NiBi2 [C2/m] was studied in r2SCAN, where its plasma frequency equals 4.2 eV, its v$_{F}$,rms equals 0.59 ×10⁶ m/s, its DOS at E$_{F}$ summed over both spin channels equals 0.46 per eV per atom, its Eliashberg coupling constant λ equals 0.52, its λ$_{tr}$ equals 0.53 and its energy below which phonons contribute 50% of the transport coupling constant λ$_{tr}$ equals 7.9 meV.

ZnMoO4 [P2/c] was studied in r2SCAN, where its high-frequency dielectric constant equals 5.46, its phonon contribution to the static permittivity equals 14.3, its n equals 2.34, its birefringence equals 0.237, its below-gap reflectance equals 0.161 and its electronic polarizability α$_{e}$ equals 9.33 Å³ per formula unit.

Holes in As2 Hg1 [#164] was studied in r²SCAN with spin–orbit coupling (remark: The undoped crystal's own electrons and holes change the coefficient by 10 μV/K or more up to 10¹⁸ per cm³ at 300 K, up to 10¹⁹ at 600 K and up to 10²⁰ at 900 K, and the second set's often at heavier doping and lower temperature too. Those values, of which some even have their sign reversed, hang on the gap, and on giving electrons and holes the same relaxation time. r2SCAN usually makes a gap too narrow. HSE06 gives these bands a gap of 0.26 eV), where its maximum PF/τ at 300 K equals 9.9 ×10¹⁰ W/(m K² s), its maximum PF/τ at 600 K equals 23 ×10¹⁰ W/(m K² s) and its maximum PF/τ at 900 K equals 34 ×10¹⁰ W/(m K² s).

Within r2SCAN, Li2 O3 Pt1 [#12] is found to have a highest lattice vibrational frequency of 667 1/cm, a frequency of the highest longitudinal optical (LO) mode at the Γ point of 667 1/cm, a first moment of the normalized phonon density of states of 366 1/cm, a θ$_{D}$ (from mean phonon frequency) of 702 K, a widest gap in the phonon density of states of 0 1/cm and a ZPE of 68.0 meV/atom.

O3 Ti1 Tl2 [#62] was studied in r2SCAN, where its √⟨u_a²⟩ of O at 298 K equals 0.128 Å, its r.m.s. amplitude of vibration of oxygen parallel to the b axis at 298 K equals 0.121 Å and its r.m.s. amplitude of thermal vibration of O along the c-axis at T = 298 K equals 0.152 Å.

Within HSE06, Ca4 Ni1 O6 [#167] is found to have a high-frequency dielectric constant of 4.53, a n of 2.13, a birefringence of 0.053, a below-gap reflectance of 0.130 and an electronic polarizability α$_{e}$ of 17.1 Å³ per formula unit.

Bi1 Cr1 Nb1 O6 [#35] (600 K) was studied in r²SCAN+U, where its median MFP of heat-carrying phonons equals 4.9 nm, its median phonon group velocity (heat-carrying modes) equals 2.6 km s⁻¹ and its median heat-carrier lifetime equals 1.7 ps.

Within r²SCAN+rVV10, As3 Ge1 Si2 [#12] (600 K) is found to have a lattice thermal conductivity (κ$_{l}$) along [100] of 2.9 W/m·K, a b-axis lattice thermal conductivity of 19 W/m·K and a phonon thermal conductivity parallel to c of 4.0 W/m·K.

B2 Mg3 O8 Pd1 [#12] was studied in HSE06, where its high-frequency dielectric constant equals 4.19, its n equals 2.05, its birefringence equals 0.361, its below-gap reflectance equals 0.118 and its electronic polarizability α$_{e}$ equals 16.7 Å³ per formula unit.

Within r2SCAN, Ba2 N5 Nb1 W1 [#36] (300 K) is found to have a 50% quantile of the κ$_{L}$-weighted phonon frequency distribution for a 100 nm grain size of 73 1/cm and a 90% quantile of the κ$_{L}$-weighted phonon frequency distribution for a 100 nm grain size of 184 1/cm.

Within HSE06 with spin–orbit coupling, holes in In1 Sb1 Te2 [#160] is found to have a largest ratio of power factor to scattering time at 600 K with a thermopower of at least 100 μV/K in magnitude of 34 ×10¹⁰ W/(m K² s) and a largest ratio of power factor to scattering time at 900 K with a thermopower of at least 100 μV/K in magnitude of 61 ×10¹⁰ W/(m K² s).

Within r²SCAN+rVV10 and r²SCAN, S4 Sn3 Sr1 [#6] is found to have a stiffness matrix element C$_{44}$ of 20.4 GPa, a stiffness matrix element C$_{55}$ of 19.2 GPa, a stiffness matrix element C$_{66}$ of 46.4 GPa, a stiffness matrix element C$_{15}$ of 3.9 GPa, a stiffness matrix element C$_{25}$ of -1.3 GPa and a stiffness matrix element C$_{35}$ of 6.8 GPa.

Ir1 O4 Y1 [#14] was studied in PBEsol+U, where its highest polar LO phonon frequency equals 723 1/cm.

Within r2SCAN, Ag2 Be1 S4 Sn1 [#82] is found to have a wavenumber ν̃ of the most intense IR line of 504 1/cm, an absolute infrared intensity of the most intense band of 1173 km/mol, an infrared intensity sum of 2809 km/mol and a highest polar LO phonon frequency of 532 1/cm.

Within r²SCAN with spin–orbit coupling, electrons in B2 ZrRu [Pm-3m] (remark: The undoped crystal's own electrons and holes change the coefficient by 10 μV/K or more up to 10²¹ per cm³ at 300 K, up to 10²¹ at 600 K and up to 10²¹ at 900 K, and the second set's often at heavier doping and lower temperature too. Those values, of which some even have their sign reversed, hang on the overlap, and on giving electrons and holes the same relaxation time. HSE06 gives these bands no gap) is found to have a thermopower at 300 K for a doping level of 1e+18 cm⁻³ of 4 μV/K, a thermopower at 300 K for a doping level of 1e+19 cm⁻³ of 4 μV/K, a thermopower at 300 K for a doping level of 1e+20 cm⁻³ of 4 μV/K and a thermopower at 300 K for a doping level of 1e+21 cm⁻³ of 3 μV/K.

Within r2SCAN, α-BiB$_{3}$O$_{6}$ is found to have a highest polar LO phonon frequency of 1526 1/cm.

Within r²SCAN and HSE06, Co1 I2 O6 [#4] (remark: signs depend on the cell's orientation) is found to have a piezoelectric polarisation per unit strain, e$_{34}$ of -0.82 C m⁻² and a piezoelectric polarisation per unit strain, e$_{36}$ of 0.07 C m⁻².

Within r2SCAN, Bi3 O12 Sb1 W2 [#1] is found to have a longitudinal e$_{max}$ of 5.01 C m⁻², a maximum longitudinal piezoelectric strain coefficient of 71.3 pC/N, a max. piezo charge constant d (shear mode) of 139 pC/N, a magnitude of the piezoelectric charge constant under hydrostatic pressure of 38.5 pC/N, a largest longitudinal piezoelectric voltage constant of 96.3 mV m/N and a maximum k_t² of 38.2 %.

Ca4Cu3Zn2P5 [P63/mmc] was studied in r²SCAN with spin–orbit coupling (remark: The undoped crystal's own electrons and holes change the coefficient by 10 μV/K or more up to 10¹⁹ per cm³ at 300 K, up to 10¹⁹ at 600 K and up to 10²⁰ at 900 K, and the second set's often at heavier doping and lower temperature too. Those values hang on the gap, and on giving electrons and holes the same relaxation time. r2SCAN usually makes a gap too narrow. HSE06 gives these bands a gap of 0.59 eV), where its undoped thermopower at 300 K with ∇T along a equals 127 μV/K, its undoped thermopower at 600 K with ∇T along a equals 86 μV/K and its undoped thermopower at 900 K with ∇T along a equals 67 μV/K.

Fe2 Rb1 S3 [#63] (300 K) was studied in r2SCAN, where its median velocity of phonons carrying heat along the worst-conducting direction equals 1.1 km s⁻¹ and its median phonon scattering time for heat-carrying modes in the direction of poorest heat conduction equals 10 ps.

Within r2SCAN, O6 W1 Y2 [#19] (remark: signs depend on the cell's orientation) is found to have an electrooptic constant r$_{63}$ of 3.52 pm/V, an electrooptic constant r$_{41}$ of 2.55 pm/V and an electrooptic constant r$_{52}$ of 0.88 pm/V.

CuBe2GaTe4 [I-42m] was studied in r²SCAN and r²SCAN+rVV10, where its static dielectric constant κ equals 10.2.

Bi1 Cu1 S4 Sn1 [#74] (300 K) was studied in r2SCAN, where its phonon frequency at which cumulative κ$_{lat}$ reaches 50% of the total equals 28 1/cm and its phonon frequency at which cumulative κ$_{lat}$ reaches 90% of the total equals 99 1/cm.

Within r2SCAN, O10 P2 Ti2 Zn1 [#43] is found to have a specific heat c$_{v}$ at 298 K of 0.655 J g⁻¹ K⁻¹.